Calculated properties

Formula, Symmetry, Case, Functional, Result, measured
SrCaAu2Ga2, P-3m1, uniaxially strained by -1.5% along [1-100], r²SCAN, unit cell dimension a 4.527 Å; c-axis lattice parameter 7.725 Å; density ρ 7.932 g/cc; average nearest-neighbor distance 2.817 Å; minimum first-shell distance around Au 2.607 Å; maximum distance from Au to its first-shell neighbors 2.636 Å, -
Ag2FeBr4, Cmmm, -, HSE06, unit cell dimension a 8.442 Å; unit-cell parameter b 11.63 Å; c-axis lattice parameter 3.890 Å; density ρ 5.142 g/cc; average nearest-neighbor distance 2.729 Å; average bond length from Ag to its 6 closest atoms 2.894 Å, -
Li2BaSnO4, I-42m, -, r²SCAN, unit cell dimension a 5.541 Å; c-axis lattice parameter 7.306 Å; density ρ 4.943 g/cc; average nearest-neighbor distance 2.083 Å; average bond length from Li to its 4 closest atoms 2.098 Å, -
cinnabar (HgS), -, uniaxially strained by -0.75% along [0001], r2SCAN+D3(BJ), unit cell dimension a 4.195 Å; c-axis lattice parameter 9.484 Å; density ρ 8.018 g/cc; average nearest-neighbor distance 2.388 Å; minimum first-shell distance around Hg 2.388 Å; maximum distance from Hg to its first-shell neighbors 2.388 Å, "unstrained HgS (alpha, P3121): density = 8.1 g/cm³ (298 K); unstrained HgS (cinnabar, P3121): a = 4.14, c = 9.49 Å"
ordered Si0.5Sn0.25Ge0.25, Cc, uniaxially strained by +1% along [001], HSE06, unit cell dimension a 8.181 Å; unit-cell parameter b 8.152 Å; c-axis lattice parameter 7.097 Å; density ρ 4.268 g/cc; average nearest-neighbor distance 2.437 Å; minimum first-shell distance around Ge 2.415 Å, -
Cs2SeF2Cl4, I4/mmm, uniaxially strained by +2.25% along [110], r²SCAN, unit cell dimension a 7.188 Å; c-axis lattice parameter 10.24 Å; density ρ 3.294 g/cc; average nearest-neighbor distance 2.519 Å; minimum first-shell distance around Se 1.913 Å; maximum distance from Se to its first-shell neighbors 1.913 Å, -
ZrNiAl-type LaPdSn, -, -, PBEsol, unit cell dimension a 7.594 Å; c-axis lattice parameter 4.177 Å; density ρ 8.692 g/cc; average nearest-neighbor distance 2.928 Å, -
AlBAsSb, Pmm2, -, r²SCAN, unit cell dimension a 3.810 Å; unit-cell parameter b 3.859 Å; c-axis lattice parameter 5.668 Å; density ρ 4.672 g/cc; average nearest-neighbor distance 2.299 Å; minimum first-shell distance around As 2.224 Å, -
NiAs-type BaO, P63/mmc, (11-20) in-plane biaxial strain of -1%, HSE06, unit cell dimension a 3.762 Å; c-axis lattice parameter 6.529 Å; density ρ 6.304 g/cc; average nearest-neighbor distance 2.707 Å; minimum first-shell distance around O 2.707 Å; maximum distance from O to its first-shell neighbors 2.734 Å, "unstrained BaO (rock salt, Fm-3m): density = 5.992 g/cm³ (298 K, X-ray density)"
3R-CuAlO2, -, -, r²SCAN, unit cell dimension a 2.845 Å; c-axis lattice parameter 16.94 Å; density ρ 5.140 g/cc; average nearest-neighbor distance 1.872 Å; average bond length from O to its 4 closest atoms 1.893 Å, "a = 2.86 Å (delafossite, X-ray diffraction), density = 5.06 g/cm³ (delafossite)"
La6Te4SO, C2/m, under 4 GPa, r²SCAN, unit cell dimension a 23.15 Å; unit-cell parameter b 4.180 Å; c-axis lattice parameter 7.281 Å; density ρ 6.902 g/cc; average nearest-neighbor distance 2.934 Å; minimum first-shell distance around O 2.637 Å, -
WMoSi2C4, P3m1, -, PBEsol, unit cell dimension a 3.088 Å; c-axis lattice parameter 11.02 Å; density ρ 7.005 g/cc; average nearest-neighbor distance 1.917 Å, -